Simulation summary

otherwise clean Ge(001)-2×1, reaction PH* → P* + H* (decomposition of an adsorbed fragment; the group's H moves to a surface Ge atom that is two bonds from its site) bridging the two atoms of one dimer (Ge and Ge), 2.56 nm² cell
functional: transition-state theory on RPBE//r²SCAN+rVV10
remark: r2SCAN+rVV10 missed its lab check on barriers; other bonds change too; the surface rearranged as it relaxed
log10 of the rate coefficient for crossing the barrier, in s⁻¹, at 300 °C: 4.2
log10 of the rate coefficient for crossing the barrier, in s⁻¹, at 400 °C: 5.5
log10 of the rate coefficient for crossing the barrier, in s⁻¹, at 500 °C: 6.5

sphalerite (zinc monosulfide), S-site N, net spin 0 μB at charge +1 and 1 μB at charge 0
functional: r2SCAN
remark: it has rearranged away from the named sites; one charge would lose its carrier to a band
configuration coordinate displacement ΔQ for the +1/0 transition: 10.61 amu^½ Å
largest atomic displacement between the +1 and 0 charge states: 0.97 angstrom

In-Ga-Zn oxide (amorphous, 4:1:1 metal atomic ratio), In atom (bonded to 5 O; to 6 O without the defect; 2.57 Å from the defect) at interstitial H (charge -1; as a hydroxyl; nearest metals In at 2.6 Å, In at 2.7 Å, In at 2.7 Å, In at 3.0 Å and In at 3.1 Å)
functional: HSE06 on r²SCAN geometries
remark: such values missed their lab check, which had only other elements; a learned potential made the glass; it may ionize in a larger cell; metals trap two of the electrons, and in HSE06 such forms are almost never as stable as charge +1
quadrupole coupling constant C_Q of ¹¹⁵In: 248 MHz

[Cd(C6H6O7)(H2O)3] in water, distorted octahedral, singlet, ligand bound by 1 alcohol OH and 2 carboxyl O, protonated at carboxyl O and coordinated alcohol O; ligand, in any protonation state: citrate
functional: ωB97M-V/SMD//B3LYP-D4 with no outer waters
HOMO energy: -9.926 eV
LUMO level (possibly a diffuse orbital): 0.412 eV
solvation free energy (continuum model): -340.6 kJ/mol
molecular dipole moment: 30.56 D

an O vacancy with added H and Cl near the interface of nitrided SiO2 on the polar faces of 4H-SiC, 0.9 Å into the amorphous SiO2 from interface 1, the Si face, (0001), of 4H-SiC against nitrided SiO2
functional: r2SCAN
remark: one site in one model; shallow levels aren't counted
charge state stable throughout the bandgap of 4H-SiC: 0.00 e

amorphous In-Ga-Zn oxide (In:Ga:Zn = 2:1:1), In atom (neighbours O at 2.06, 2.15, 2.20 and 2.25 Å; H at 1.77 Å; nearest metal Zn at 3.03 Å; 1.77 Å from the defect) at an O vacancy with one H 2.6 Å away (charge -1; as H on metal; the missing O was bonded to 2 In and 2 Zn; the metals nearest to the vacant site are Zn at 1.6 Å, In at 1.9 Å, In at 2.1 Å, Zn at 2.5 Å and Zn at 3.5 Å)
functional: r2SCAN
remark: such values missed their lab check, which had only other elements; a learned potential made the glass; metals trap two of the electrons, and in HSE06 such forms are almost never as stable as charge +1
quadrupole coupling constant C_Q of ¹¹⁵In: 244 MHz
EFG tensor asymmetry: 0.72

In-Ga-Zn oxide (amorphous, 1:3:6 metal atomic ratio), Ga atom (bonded to 5 O at 1.83 to 2.20 Å), defect-free, quenched sample 5
functional: HSE06 on r²SCAN geometries
remark: such values missed their lab check; a learned potential made the glass
nuclear quadrupole coupling constant C_Q of ⁷¹Ga: 28.8 MHz

SiF2CH3(a) → SiFCH3(a) + F(a) on the Pt(111) facet
functional: RPBE//rev-vdW-DF2
activation barrier relative to the adsorbed reactant: 1.76 eV

ferroelectric orthorhombic hafnium(IV) oxide, O-site F adjacent to Hf-site Zr, charge 0, spin 1/2, on the O site with 3 Hf at a mean 2.10 Å, about C1 symmetry, nucleus: Hf with 7 O at 2.05 to 2.20 Å, 3.35 Å from the atom with the most spin
functional: HSE06
remark: hardly checked against measurements for such a metal; the electron may be partly the host's own; the isotropic part lacks core polarization
¹⁷⁷Hf isotropic hyperfine parameter a_iso: -5.60 MHz
¹⁷⁷Hf dipolar HFC A_dip (A∥ = A_iso + 2A_dip): 0.89 MHz

amorphous In-Ga oxide (In:Ga = 1:5), O atom (of a hydroxyl; neighbours Ga at 1.91 Å (which has 4 O), Ga at 1.97 Å (5 O); H at 0.999 Å; 1.0 Å from the defect) at interstitial H (charge +1; as a hydroxyl; nearest metals Ga at 2.3 Å, Ga at 2.4 Å, Ga at 2.5 Å, In at 3.1 Å and In at 3.2 Å), 1 eV broadening, energy scale calibrated to ZnO's measured peak
functional: r²SCAN with half a core hole
remark: not checked against measurements; a learned potential made the glass
O K-edge XANES peak height (absolute cross section, peak 1 of 2): 0.81 Mb
cross section at the 2nd of 2 maxima in the O K-edge NEXAFS: 1.88 Mb

bare (0001)-oriented slab of hexagonal La2O3, F atom (bonded to Mo, and to 2 La of the surface; one of 2 alike) of intact adsorbed MoF6, coverage 0.83 per nm²
functional: r²SCAN ΔSCF on r²SCAN+rVV10 geometries
remark: not checked against measurements; partly dissociated, with a bond stretched by over 18%; at best metastable, as a reacted form is lower; a bond of the surface opens
initial-state term of ΔE_B(F 1s) relative to F attached to Mo in MoF6 gas: -2.92 eV

hydroxylated rutile SnO2(110), with 4.7 terminal OH and 4.7 bridging OH per nm², reaction O-H* + ZnEt2 → O-ZnEt* + C2H6 (first ligand exchange), 1.29 nm² cell
functional: HSE06-D3(BJ)//r²SCAN+rVV10
remark: not checked against measurements; charge probably enters the slab's conduction band, so it's sensitive to the k-mesh and method; its electronic state is in doubt; sensitive to the slab's thickness; the path was followed in a higher electronic state; the surface has already gained unpaired spins
adsorption energy before reaction (negative if bound): -0.71 eV

α-cristobalite SiO2(101) with 4.9 single silanols per nm², reaction O-H* + SiHMe3 → O-SiMe3* + H2 (first ligand exchange), 1.63 nm² cell
functional: r²SCAN+rVV10
remark: this method missed its lab check on barriers
E(TS) − E(adsorbed reactants): 1.60 eV
energy of the transition state with respect to the infinitely separated reactants: 1.17 eV
reverse activation energy relative to the adsorbed products: 2.61 eV
overall barrier for reaction and desorption, taken as the largest uphill energy difference from any earlier to any later state: 1.60 eV

gaseous SiHFBr, name: bromofluorosilyl radical
functional: G0W0@ωB97X-D3(BJ)//ωB97X-D3(BJ)
remark: not checked against measurements
IE of occupied level 13, numbered from the top with degenerate levels merged: 37.6 eV

In-Ga-Zn oxide (amorphous, 1:4:1 metal atomic ratio), O atom (bonded to 3 Ga; to 4 Ga without the defect; 3.66 Å from the defect) at an O vacancy holding two H (charge +2; as one H on metal and a hydroxyl; the missing O was bonded to 1 In, 1 Ga and 1 Zn; nearest metals Ga at 2.0 Å, In at 2.2 Å, Zn at 2.2 Å, Ga at 3.2 Å and Ga at 3.8 Å)
functional: LAK on r²SCAN geometries
remark: such values missed their lab check; a learned potential made the glass
C_Q(¹⁷O): 5.25 MHz

amorphous InGaZnO4 generated with a cooling rate of 3 K/ps, O atom (neighbours Ga at 1.84 Å (which has 4 O), Ga at 1.86 Å (4 O), In at 2.16 Å (5 O)), defect-free, quenched sample 6, 1 eV broadening, energy scale calibrated to ZnO's measured peak
functional: r²SCAN with half a core hole
remark: such values missed their lab check; a learned potential made the glass
oxygen K-edge XAS onset (0.25 Mb cross-section threshold): 532.55 eV
absorption-weighted mean photon energy ⟨E⟩ at the O K edge from 528 to 548 eV: 539.12 eV
position of the 1st of 2 absorption peaks at the O K edge: 535.6 eV
position of the 2nd of 2 oxygen K-edge absorption peaks: 539.2 eV

diamond(100)-(2×1), with one H on each dimer atom, after replacing 4.0 H per nm² by F, 1.01 nm² cell
functional: rev-vdW-DF2//r²SCAN+rVV10
remark: r2SCAN+rVV10 missed its lab check on level shifts
ΔV_vac relative to the unmodified surface, referenced to the bulk-like potential in the slab interior: 1.17 eV

wurtzite GaN in P63mc, Rh on Ga's site, charge 0, spin 1, about C3v symmetry, nucleus: Rh with 4 N at 1.99 to 2.07 Å, part of the defect and with the most spin
functional: r²SCAN on HSE06 geometries
remark: transition-metal guests' couplings missed their lab check; the orbital term is left out, and may be large
Fermi contact hyperfine coupling of ¹⁰³Rh: 47.7 MHz
anisotropic ¹⁰³Rh hyperfine constant b (A∥ = a + 2b): 14.9 MHz

magnesium monoxide (MgO), O-site N adjacent to H at an interstitial site, charge -1, spin 1/2, about Cs symmetry, nucleus: H with 4 Mg at 1.85 to 1.88 Å and 4 O at 1.91 to 1.98 Å, part of the defect and with the most spin
functional: HSE06
remark: this charge is never the stable one
¹H principal hyperfine coupling constant (smallest in magnitude): 1204 MHz
¹H hyperfine parameter A_2 (principal values ordered by magnitude): 1206 MHz
largest-magnitude eigenvalue of A(¹H): 1210 MHz

clean AlSb(110), neutral Zn atom on Al's site, 1.61 nm² cell
functional: r²SCAN+rVV10
⟨d(Zn–host)⟩ for the bonds of Zn in the top atomic layer: 2.61 angstrom
mean distance from Zn in the second atomic layer to its bonded host neighbours: 2.67 angstrom
mean Zn–host bond length d_avg at a site in the third atomic layer: 2.63 angstrom
d̄_Zn-host, fourth atomic layer: 2.63 angstrom
average bond length between a Zn atom in the sixth atomic layer and its host neighbors: 2.63 angstrom

indium gallium oxide (amorphous, 2 In per 1 Ga), O atom (bonded to 3 In and 1 Ga; to 2 In and 1 Ga without the defect; 3.01 Å from the defect) at interstitial H (charge +1; as a hydroxyl; nearest metals Ga at 2.5 Å, In at 2.7 Å, In at 2.8 Å, Ga at 3.1 Å and In at 3.1 Å)
functional: r2SCAN
remark: such values missed their lab check; a learned potential made the glass; includes a lasting rearrangement of the glass
C_Q(¹⁷O): 2.72 MHz
EFG tensor asymmetry: 0.75

a (110) superlattice of perovskite BaTiO3 and BaZrO3, 1 and 1 cation planes in turn, stress-free, space group P4mm
functional: r²SCAN+rVV10
remark: not checked against measurements
average Ba bond length: 2.899 angstrom
minimum bond length around Ba: 2.861 angstrom
ECoN(Ba): 11.9
largest Ba displacement magnitude u_max from ideal positions: 0.09 angstrom
average Zr bond length: 2.097 angstrom
minimum bond length around Zr: 2.074 angstrom

initially bare bixbyite Y2O3(111), after replacing 4.6 O per nm² by 2 Br each, 1.94 nm² cell
functional: r²SCAN+rVV10
remark: a rebuilt layer, which a real surface needn't reach
ΔV_vac relative to the unmodified surface, referenced to the bulk-like potential in the slab interior: 1.50 eV

interstitial H near the interfaces of the HfO2/SiO2 stack on Si(110), 3.4 Å into the Si from interface 1, the upper (110) face of Si against SiO2, bonded to 2 Si at charge +1, bonded to 1 Si at charge -1
functional: r2SCAN
remark: one site in one model; its depth differs with its charge; the same calculation in HSE06 missed its lab check
U_eff (q = 0): 0.12 eV